DFT results

According to SevenNet-l3i5 (machine-learned potential), Co(Pd) (next to 4 Mo and 8 Pd) in tetragonal MgMoPd₆ in No. 123 (1 out of 24) has a substitution energy of 0.08 eV.
At the SOGGA level, Ni substituting for Zn (8-fold site) in Pd4Zn2SnGe in P4/mmm (1 in 8) (remark: doubtful: it includes the strain energy of another functional's geometry) shows a substitution energy of 0.67 eV.
According to HSE06, As(Ge) in orthorhombic Ti₅Ge₂Bi in No. 69 (1 out of 8) has a substitution energy of -0.91 eV.
At the revTPSS level, Sb(Ge) (site 5 of 5) in monoclinic SnGe₅ in No. 4 (1 out of 20) (remark: doubtful: it includes the strain energy of another functional's geometry) shows a substitution energy of 0.29 eV.
At the optB88-vdW level, Ag substituting for Au (site 1 of 2) in Sr4Au3Bi in I4/mmm (1 in 15) (remark: doubtful: it includes the strain energy of another functional's geometry) shows a substitution energy of 0.89 eV.
According to GGA-PBEsol, Al(Si) in trigonal Hf₂ZrSiC₄ in No. 156 (1 out of 4) (remark: doubtful) has a substitution energy of 0.40 eV.
According to SG4, Mg(Ti) (site 2 of 4) in tetragonal Ti₉NbZn₂ in No. 123 (1 out of 18) (remark: doubtful: it includes the strain energy of another functional's geometry) has a substitution energy of 0.61 eV.
According to WC, Cl(S) in monoclinic KNa₂PO₃S in No. 8 (1 out of 4) (remark: doubtful: it includes the strain energy of another functional's geometry) has a substitution energy of 0.72 eV.
At the TM level, Li substituting for Hg (site 2 of 2) in CdHgTe2 in P3m1 (1 in 8) (remark: doubtful: it includes the strain energy of another functional's geometry) shows a substitution energy of -1.07 eV.
According to HSE06, Ag(Ni) in monoclinic YRh₂NiB in No. 10 (1 out of 6) has a substitution energy of 1.47 eV.
At the SCAN+rVV10 level, Sb substituting for Te (next to 4 Tl and 2 Zr) in Tl4ZrTe4 in C2/m (1 in 12) (remark: doubtful) shows a substitution energy of 1.34 eV.
According to HSE06, Te substituting for Se in Cd4AsSe2I in I-42m (1 in 8) (remark: doubtful: it includes the strain energy of another functional's geometry) has a substitution energy of 0.32 eV.